compound & symmetry & case & functional & remark & result \\
\hline
KNa2P3O9 & P-1 & Mg dopant on a Na site, most favourable growth environment for this defect, position 2i, (x, y, z) = (0.23, 0.93, 0.83) & r2SCAN with HSE06 band edges & further charges may be stable & E_form (EF at midgap) 0.40 eV \\
CuHg2AlS4 & I-4 & Al-on-Cu antisite, in the growth regime where the defect forms most readily & r2SCAN with HSE06 band edges & further charges may be stable & E_form (EF at midgap) 0.10 eV \\
CuScHfSe4 & Imma & Zr on Sc's site & HSE06 & further charges may be stable & transition level ε(+1/0) measured from the VBM 0.59 eV; transition level ε(+1/0) measured down from the CBM 0.00 eV \\
Ca3Ni4Ga4 & I-43m & (211) surface plane, Ca (out of CaNiGa) termination above Ga & r²SCAN & - & workfunction 3.05 eV \\
MgCdSi2As4 & I-4 & Sm dopant on a Cd site, in the growth regime where the defect forms most readily & r2SCAN with HSE06 band edges & - & ΔEf(q = +1) with the Fermi energy at the VBM 1.09 eV; ΔEf(q = 0) with the Fermi energy at the VBM 2.74 eV; ΔEf(q = -1) with the Fermi energy at the VBM 4.57 eV; ΔEf(q = -2) with the Fermi energy at the VBM 6.66 eV; ΔEf(q = -3) with the Fermi energy at the VBM 9.34 eV \\
CaFe2Si2 & I4/mmm & (101) surface plane, a half layer of Ca termination above Fe & r²SCAN & - & workfunction 2.71 eV \\
VO(PO4) (oxovanadium(V) phosphate) & P4/n & single O ↔ P site swap, charge: 0 & r2SCAN+rVV10 & ends as another defect, in which an exchanged atom lies far from the site that it was given & formation energy of a close antisite pair 7.96 eV \\
Sc2Si9B36C & Cm & (20-1) surface plane, Si3B3C termination above Si, from the bulk band edges & r²SCAN & - & ionization potential (IP) 5.08 eV \\
CuAu-ordered InGaP2 & P-4m2 & (100) surface, ending in GaP over InP, from the bulk band edges & r²SCAN & - & ionization potential (IP) 5.51 eV \\
MgO (magnesium monoxide) & - & Au diffusing interstitially, 1+ charge state & RPA+ on HSE06's orbitals & this method missed its lab check & 3D migration barrier 0.35 eV \\
Sr2Nb5O9 & P4/mmm & (100) surface plane, Nb4O5 termination above Sr2NbO4 and, on the other side, Sr2NbO4 termination above Nb4O5 & r²SCAN & - & mean E_surf 1.33 J/m²; tensile surface stress averaged over both faces and all in-plane directions 2.2 N/m \\
CuMnVO4 & Cmcm & - & r2SCAN+U & - & net magnetic moment μ 0.00 μ_B/atom \\
Ni3P2 & C2/m & (100) surface plane, a half layer of Ni termination above P & r²SCAN & - & surface relaxation Δz of the outer Ni atoms (relative to the slab center, outward positive) -0.95 Å \\
GaVO4 (gallium orthovanadate) & C2/m & O monovacancy, most favourable growth environment for this defect, position 4i, (x, y, z) = (0.14, 0, 1.0) & r2SCAN with HSE06 band edges & - & ΔEf(q = +2) with the Fermi energy at the VBM -3.50 eV; ΔEf(q = +1) with the Fermi energy at the VBM -1.00 eV \\
Cr3Al & Pm-3n & (111) surface plane, a half layer of Al termination above 3 Cr & r²SCAN & - & direction-averaged surface stress (tensile positive) 0.6 N/m \\
AlN (aluminium nitride) & - & Al monovacancy paired with a Ga dopant on an Al site & PBE0 & Ga_Al–v_Al can rearrange into a lower defect; v_Al can rearrange into a lower defect & Eb for Ga_Al⁰ + V_Al⁺¹ ⇌ (Ga_Al-V_Al)⁺¹ (positive if bound) 0.01 eV; Eb for Ga_Al⁰ + V_Al⁰ ⇌ (Ga_Al-V_Al)⁰ (positive if bound) 0.01 eV; Eb for Ga_Al⁰ + V_Al⁻¹ ⇌ (Ga_Al-V_Al)⁻¹ (positive if bound) 0.04 eV; Eb for Ga_Al⁰ + V_Al⁻² ⇌ (Ga_Al-V_Al)⁻² (positive if bound) 0.02 eV; Eb for Ga_Al⁰ + V_Al⁻³ ⇌ (Ga_Al-V_Al)⁻³ (positive if bound) 0.00 eV \\
Pd5SnSi & P4/mmm & (001) surface plane, 2 Pd termination above Si & r²SCAN & - & workfunction 4.77 eV \\
Ba3SnTeS4 & Cmcm & small electron polaron & r2SCAN+rVV10 & - & self-trapping energy 0.37 eV; level depth from the CBM (E_CBM − E) 1.60 eV; lattice deformation energy 1.23 eV \\
Sn0.738Hf0.262O2 & P42/mnm & random alloy & HSE06 & - & calculated Eg (with SOC) 3.61 eV; calculated band-gap bowing -0.21 eV \\
Ag2Zn3F8 & C2/m & S dopant on a F site, Wyckoff 4i, at 0.1 0 0.67 in direct coordinates & r2SCAN with HSE06 band edges & further charges may be stable & transition level ε(0/-1) measured from the VBM 2.05 eV; transition level ε(0/-1) measured down from the CBM 1.55 eV \\
LiO3 (lithium ozonide) & Imm2 & (130) surface plane, O termination above LiO & r²SCAN & - & E_surf 0.35 J/m² \\
Ga2TeSe4 & I4/m & F dopant on a Se site, in the growth regime where the defect forms most readily & r2SCAN+rVV10 with HSE06 band edges & - & ΔEf(q = +1) with the Fermi energy at the VBM 0.53 eV; ΔEf(q = 0) with the Fermi energy at the VBM 1.89 eV; ΔEf(q = -1) with the Fermi energy at the VBM 2.89 eV \\
bixbyite diindium trioxide & Ia-3 & In monovacancy paired with a Sn dopant on an In site & PBE0 & the host may rearrange around Sn_In–v_In(+1) & Eb for Sn_In⁺¹ + V_In⁰ ⇌ (Sn_In-V_In)⁺¹ (positive if bound) 0.43 eV \\
Ca0.5Sr3.5IrO6 & R-3c & statistically disordered mixed crystal & r²SCAN & - & average volume per atom 14.6 Å^3/atom \\